HSE06 gives V_Si near the interface of SiO₂ on the 4H polytype of SiC, (1-100) face (in 4H-SiC, 2.8 Å from interface 1, site coordinated by 4 C) (remark: one site in one model) a total spin magnetisation in charge state -4 of 0.00 μB and a shortest C-C distance across the vacancy in charge state -4 of 3.29 Å.